DFT results

Sc8CAs3S3 (R-3m, rhombohedral), Ge_As, 1 of 6 replaced; vdW-DF-cx (remark: doubtful: it includes the strain energy of another functional's geometry); substitutional energy: 1.34 eV
La3CuSiS7 (P63), Ga substituting for Si, 1 in 4; vdW-DF-cx (remark: doubtful: it includes the strain energy of another functional's geometry); substitutional energy: 1.15 eV
CdGaNO (Pca21), Pb substituting for Ga, 1 in 8; DFT-PBEsol; substitutional energy: 3.16 eV
Be2SnGeP4 (I-4, tetragonal), Si_Ge, 1 of 4 replaced; DFT (LDA) (remark: doubtful: it includes the strain energy of another functional's geometry); substitutional energy: -0.40 eV
Ba4SeTe3 (Cmmm, orthorhombic), P_Se, 1 of 4 replaced; PET-OMat-S (machine-learned potential); substitutional energy: 2.61 eV
HfPt4S2Se8, Sb substituting for Se (site 6 of 8) in a sheet, 1 in 16; DFT-HSE06 (remark: doubtful: the cells may differ in a second way, such as a distortion that only some of them made, so their differences needn't come from the stated change); substitutional energy: 0.78 eV
BaSrGe2 (Pmc21), La substituting for Ba, 1 in 8; PET-MAD-S 1.6 (machine-learned potential); substitutional energy: -0.30 eV
dititanium carbide (I41/amd, tetragonal), Ta_Ti, 1 of 16 replaced; DFT-r2SCAN; substitutional energy: 0.22 eV
Hf2ZrNb2S10 (P3m1, trigonal), Ta_Nb (site 1 of 2), 1 of 6 replaced; DFT-r2SCAN (remark: doubtful: it includes the strain energy of another functional's geometry); substitutional energy: -0.04 eV
barium indium oxide (C2/m, monoclinic), Pb_In, 1 of 8 replaced; DFT-HSE06; substitutional energy: 2.28 eV
Ca3BPO3 (P63/mmc), Al substituting for B, 1 in 6; DFT-r2SCAN; substitutional energy: 1.61 eV
Ti2NbAl3 (Cmmm, orthorhombic), Zn_Al (next to 4 Al, 2 Nb and 6 Ti), 1 of 18 replaced; SevenNet-0 (machine-learned potential); substitutional energy: 0.39 eV
Hf5C4N (C2/m, monoclinic), Zr_Hf (site 1 of 3), 1 of 15 replaced; DFT-PBEsol; substitutional energy: 0.11 eV
B1 scandium(III) nitride, Rh_Sc, 1 of 27 replaced; DFT-HSE06; substitutional energy: 4.63 eV
Y2Ir3Zn (R-3m, rhombohedral), Mn_Ir, 1 of 12 replaced; DFT-PBEsol; substitutional energy: 0.91 eV
MgHf4InC2 (P-6m2, hexagonal), Cd_In, 1 of 4 replaced; DFT-PBEsol; substitutional energy: 0.69 eV
LiNbO3-type magnesium titanium trioxide (R3c, rhombohedral), Zr_Ti, 1 of 8 replaced; DFT-r2SCAN; substitutional energy: -0.65 eV
NbCo4Ni (F-43m, cubic), Ta_Nb, 1 of 4 replaced; SevenNet-l3i5 (machine-learned potential); substitutional energy: -0.28 eV
rock-salt chromium(III) nitride, Au_Cr, 1 of 16 replaced; r2SCAN+rVV10 (remark: not the ground state); substitutional energy: 6.14 eV
La2TiRh4Si3 (C222), As substituting for Si (4-fold site), 1 in 9; DFT-HSE06; substitutional energy: -0.33 eV
RbH2OF (Pnma, orthorhombic), Se_F, 1 of 8 replaced; r2SCAN+D3(BJ)-ATM; substitutional energy: 5.54 eV
LaIn2BiSe4 (P2/m), As substituting for Se (next to 2 Bi, 3 In and 1 La), 1 in 16; DFT-r2SCAN; substitutional energy: 1.25 eV
AgCu7 (Fmmm, orthorhombic), Li_Ag, 1 of 4 replaced; DFT-PBEsol; substitutional energy: -0.47 eV
famatinite (Cu3SbS4), Si_S, 1 of 16 replaced; MACE-MPA-0 (machine-learned potential); substitutional energy: 1.12 eV
Ga3AlN2P2 (Amm2), Hg substituting for Al, 1 in 4; r2SCAN+rVV10 (remark: doubtful); substitutional energy: 3.22 eV
Ta4WC2N3 (P3m1, trigonal), vanadium atom occupying a Ta lattice site (site 2 of 4), 1 of 16 replaced; DFT-PBEsol; substitutional energy: 0.32 eV
Mn2CoAl (F-43m, cubic), Au_Co, 1 of 8 replaced; DFT-r2SCAN; substitutional energy: -0.22 eV
Ta3W4Cr (P4/mmm, tetragonal), vanadium atom occupying a W lattice site (14-fold site), 1 of 16 replaced; r2SCAN+SOC; substitutional energy: 0.05 eV
1T-platinum ditelluride, Ag_Pt, 1 of 9 replaced; DFT-PBEsol; substitutional energy: 1.25 eV
RbSn2Br5 (Fmmm), K substituting for Rb, 1 in 4; DFT-HSE06; substitutional energy: 0.13 eV
Ta4NiAl (P4/mcc), Sn substituting for Al, 1 in 4; r2SCAN-L (remark: doubtful: it includes the strain energy of another functional's geometry); substitutional energy: 1.14 eV
Sc4InSe6 (P21/m, monoclinic), Zn_In, 1 of 4 replaced; BEEF-vdW (remark: doubtful: it includes the strain energy of another functional's geometry); substitutional energy: 0.55 eV